DFT results

## TiAl2 [Cmmm], Ag substituting for Ti, 5.56% Ag
r²SCAN+D3(BJ)-ATM results
density of states within about 0.4 eV of the Fermi level: 0.439 states/eV per atom

## Y4CoCu3 [Pmm2], Pd substituting for Cu (site 3 of 3), 1 in 12
HSE06 hybrid DFT results
density of states within about 0.4 eV of the Fermi level: 0.633 states/eV per atom